DFT results

At the r2SCAN level, rhombohedral Y2ReIr3 (R-3m) (face: (1 0 1)) shows a surface energy of the lowest termination of (101) of 1.51 J/m².